r2SCAN0 predicts that ErFeO<sub>3</sub> orthoferrite (remark: 4f moments left out) has a spin moment of Fe of 4.05 μB. Measurements on it find an ordered moment of 4.6 μB (orthorhombic perovskite, for Fe, neutron diffraction).
BLYP predicts that calcite-type FeBO<sub>3</sub> in R-3c has a spin moment of Fe of 3.72 μB. In experiments on FeBO3 (R-3c), the ordered moment is 4.7 μB (for Fe, 77 K).